| compound | space group | case | method | remark | result |
|---|---|---|---|---|---|
| Mo | Im-3m | Cu-S pair (Cu on Mo's site and S on Mo's site), 108-site supercell, 4.59 Å apart, on lattice sites 4.46 Å apart, sharing 2 host neighbours | PBEsol on rescaled r2SCAN geometries | the same calculation in r2SCAN missed its lab check on indium's pairs in Cu and Ag; may not be converged with the k-mesh | E_bind (> 0 attractive, < 0 repulsive) 0.007 eV |
| cubic nickel monoaluminide | Pm-3m, cubic | complex of substitutional Ru_Ni with off-centre O_Ni, CsCl-type structure, 108-site supercell, pair separation 3.37 Å, lattice-site separation 4.05 Å, 3 shared host neighbors, O coordinated by 4 Al and 1 Ni | PBEsol on rescaled r2SCAN geometries | not checked against measurements; may include binding to the vacancy beside O | E_bind (> 0 attractive, < 0 repulsive) 0.087 eV |
| one Na atom adsorbed on 4% biaxially tensile-strained free-standing pristine graphene | - | - | HSE06+rVV10 on r2SCAN+rVV10 geometries | the same calculation in r2SCAN+rVV10 missed its lab check | Eb at the lowest-energy site, relative to the free atom (positive = bound) 1.19 eV; ETS − E_free atom for penetration through the sheet 11.44 eV |
| one H atom on free-standing graphene with a four-atom hole (one C and its three neighbours) | - | - | rev-vdW-DF2 on r2SCAN+rVV10 geometries | barely checked against measurements | binding energy Eb at the lowest-energy site (with respect to the isolated atom, positive for binding) 2.74 eV; deepest-site energy with respect to half a H2 molecule -0.32 eV; ΔE vs a pristine-sheet adatom (deepest site) -1.80 eV |
| hexagonal ruthenium | P63/mmc, hexagonal | C-N interstitial pair, supercell of 96 sites, d(C–N) = 2.57 Å, 3 host neighbors in common, CN(C–Ru) = 6, CN(N–Ru) = 6 | PBEsol on rescaled r2SCAN geometries | not checked against measurements | E_bind (> 0 attractive, < 0 repulsive) -0.400 eV |
| one Si atom on suspended graphene with a hexavacancy whose 6 rim carbons are each passivated by one F | - | - | rev-vdW-DF2 on r2SCAN+rVV10 geometries | barely checked against measurements; a lower state that displaces an atom of the sheet isn't counted | binding energy Eb at the lowest-energy site (with respect to the isolated atom, positive for binding) 1.58 eV; ΔE vs a pristine-sheet adatom (deepest site) -0.90 eV |
| orthorhombic nickel monosilicide | Pnma, orthorhombic | pair of substitutional Ge on the Si site and off-centre substitutional O on the Ni site, MnP prototype, 96-site cell, pair distance d = 2.86 Å vs 2.39 Å between their ideal sites, no host neighbors in common, O 3-fold coordinated by Si | DFT-r2SCAN | not checked against measurements; may include binding to the vacancy beside O | E_bind (> 0 attractive, < 0 repulsive) 0.172 eV |
| one Br atom on suspended monolayer hexagonal BN with a tetravacancy of one N and its three bonded neighbours | - | - | RPBE-D3(0) on r2SCAN+rVV10 geometries | barely checked against measurements | binding energy Eb at the lowest-energy site (with respect to the isolated atom, positive for binding) 1.64 eV |